Calculated properties

| compound | symmetry | method | computed minimum direct band gap [eV] |
|---|---|---|---|
| Li2CeIBr5 | Cm | DFT-HSE06 | 2.20 |